## wolframite-type ScNbO<sub>4</sub> (010) surface [P2/c, no. 13], 5.7 Å slab
DFT (PBEsol) results
conduction band minimum below the vacuum level: 3.59 eV

## Ge2 Mn1 Pd1 Sr1 (100) surface [I-4m2, no. 119], 8.5 Å slab
HISS results
electron work function: 3.90 eV

## Ge11 O16 Pb1 [C222, no. 21]
r2SCAN meta-GGA results
atomic volume: 13.8 Å^3/atom

## Ag1 Cl1 Cs2 [Cmcm, no. 63], neutral missing cesium atom (7-fold site), supercell size: 40 atoms, reference: pure elements
DFT (PBEsol) results
remark: doubtful
E<sub>form</sub>: 1.33 eV